First-principles data

Calculations on Cr2WTaP4 in Amm2, no. 38 (+6.75% shear deformation between [100] and [010]) with PET-OMat-S (machine-learned potential) yield a strain energy of 32.91 meV per atom and a τ of 11.06 GPa. Calculations on Al2YLuO6 in P4/mmm, no. 123 with MACE-MPA-0 (machine-learned potential) yield a V/N of 10.0 Å³ per atom. Calculations on AlB6N6Sb in Fmm2, no. 42 with PBE+D3(BJ) yield a ρ of 3.101 g/cm3, an average nearest-neighbour interatomic distance of 1.523 angstrom, an a of 2.611 angstrom, a length of lattice vector b of 6.371 angstrom, a unit-cell edge length c of 38.33 angstrom and a ⟨d⟩ from the Sb site to its 3 NNs of 2.507 angstrom. Calculations on Sc2ZnSiO6 in I4/m, no. 87 (at 8 GPa) with DFT-LDA (remark: doubtful) yield a reciprocal of the direction-averaged inverse hole effective mass of 1.232 m₀. Calculations on MoSiC2 in P63mc, no. 186 ((0001)-plane biaxial strain: -1%) with DFT (PBEsol) yield a V/N of 11.3 Å³ per atom. With PET-OMAD-S (machine-learned potential), we obtain for Mg2TeS in P-4m2 a V/N of 27.5 Å³ per atom. With PET-OMat-S (machine-learned potential), we obtain for BiSn6As3 in R-3m, no. 166 (remark: without LO-TO splitting) a highest phonon wavenumber at q = 0 (without LO–TO splitting) of 114 1/cm. Calculations on In4PAs2Sb in Amm2, no. 38 (+6.75% shear deformation between [001] and [100]) with optB88-vdW yield a strain energy of 12.77 meV per atom and a τ of 1.980 GPa. Calculations on TaZrCaKO6 in F-43m, no. 216 (at 2 GPa) with r2SCAN meta-GGA yield an a of 8.090 angstrom, a ρ of 5.611 g/cm3, an average nearest-neighbour interatomic distance of 2.162 angstrom, a shortest Ca–X distance (X in the first shell) of 2.861 angstrom, a longest center-to-vertex distance in the Ca coordination polyhedron of 2.861 angstrom and a relative volume change of -1.049 %. Calculations on Co3Mo in Pm-3m, no. 221 (same cell size and shape as NbCo3) with PET-OMat-S (machine-learned potential) yield a VRH shear modulus G of 101.5 GPa, an E_VRH of 256.8 GPa, a C11 of 272.9 GPa, a C12 of 137.2 GPa, a C44 of 132.9 GPa and a ν (Hill average) of 0.265. Calculations on K3SbCl6 in Fm-3m, no. 225 with DFT (PBEsol) yield an average electron effective mass of 0.63 m₀. With rigid-ion Morse (force field), we obtain for SnZn2GeO6 in R3, no. 146 a VRH shear modulus G of 108.9 GPa, an E_VRH of 278.6 GPa, a C11 of 362.2 GPa, a C12 of 133.1 GPa, a C13 of 133.7 GPa and a C33 of 364.0 GPa. With DFT-LDA, we obtain for Bi2Te3 in R-3m, no. 166 ((0001)-plane biaxial strain: -0.8%) a wavenumber of the lowest-lying optical phonon at the Brillouin zone centre (negative if imaginary) of 43.51 1/cm. Calculations on SiO2 in P6222, no. 180 (uniaxially strained by -2% along [11-20]) with PBE0@PBE yield a calculated Eg of 8.13 eV. Experiment gives unstrained SiO2 (quartz, P3121) a band gap of 9.0 eV (approximate). Calculations on CuNiZr in P-62m, no. 189 (uniaxially strained by +0.75% along [1-100]) with DFT (PBE) yield a calculated Eg of 0.00 eV. With DFT-LDA, we obtain for MoWS4 in Pm, no. 6 ((001)-plane biaxial strain: +0.5%) a reciprocal of the direction-averaged inverse hole effective mass of 0.627 m₀. With DFT (PBE), we obtain for SnGeO4 in I-4m2, no. 119 (uniaxially strained by +2.4% along [001]) a V/N of 12.7 Å³ per atom. Calculations on InSc2YN4 in Cmme, no. 67 with PET-OMAD-S (machine-learned potential) yield a VRH shear modulus G of 119.2 GPa, an E_VRH of 292.8 GPa, a maximum phonon frequency at Γ (simulation cell) of 616.9 1/cm and an energy relative to the ordered I-4m2 structure of -5.645 meV per atom. With rev-vdW-DF2, we obtain for As4NI in P3m1 an a of 3.521 angstrom, a ρ of 5.717 g/cm3 and an average nearest-neighbour interatomic distance of 2.507 angstrom. Calculations on RbHSO4 in P21/c, no. 14 with DFT (PBEsol) yield an average electron effective mass of 0.52 m₀. Calculations on TaPBr in P-3m1, no. 164 with DFT-LDA yield a formation energy from the elements of -0.65 eV atom⁻¹. With DFT-LDA, we obtain for SnVHf2Se8 in P-3m1, no. 164 a density of electronic states g(E) within roughly 0.4 eV on either side of the Fermi level of 0.339 states/eV per atom, a spin polarization ratio near the Fermi energy of 50.89 % and a largest local magnetic moment (spin contribution) of 1.180 μB. Calculations on Ga2InYO6 in P-3m1, no. 164 with SCAN yield a reciprocal of the direction-averaged inverse hole effective mass of 2.027 m₀. With DFT (PBEsol), we obtain for Pd2Pt2GeSi3 in Pm, no. 6 (at 5 GPa) a V/N of 14.7 Å³ per atom. Calculations on pyrite-type RuSe2 with r2SCAN+D3(BJ)-ATM yield a ν (Hill average) of 0.221, a polycrystalline longitudinal sound velocity of 6.012 km s⁻¹, a S-wave velocity of the polycrystalline material of 3.599 km s⁻¹ and a Debye temperature from elastic constants of 456.0 K. Calculations on MnCo6 in P-3m1, no. 164 with DFT (PBEsol) yield a formation energy from the elements of 0.01 eV atom⁻¹. With optB88-vdW, we obtain for Pt2SnSe6 in P-3m1, no. 164 a density of electronic states g(E) within roughly 0.2 eV on either side of the Fermi level of 0.162 states/eV per atom. With PBE+U, we obtain for Mn3P2O10 in P21/c an a of 6.282 angstrom, a length of lattice vector b of 7.790 angstrom, a unit-cell edge length c of 7.266 angstrom and a ∠(a, c) of the conventional cell of 91.10 °. With DFT (PBE), we obtain for CdAg in P-6m2, no. 187 a Debye temperature from elastic constants of 188.6 K. Calculations on SbGa4As5 in Cm, no. 8 with PBE+D3 yield a V/N of 24.3 Å³ per atom. Calculations on Hf2ZrNbO8 in C222 with DFT (PBEsol) yield a formation energy from the elements of -3.31 eV atom⁻¹. With DFT (PBE), we obtain for ZrPb3F10 in Pmmm, no. 47 a ρ of 7.342 g/cm3, an average nearest-neighbour interatomic distance of 2.359 angstrom, an a of 3.842 angstrom, a length of lattice vector b of 6.910 angstrom, a unit-cell edge length c of 7.691 angstrom and a ⟨d⟩ from the Zr site to its 4 NNs of 2.083 angstrom.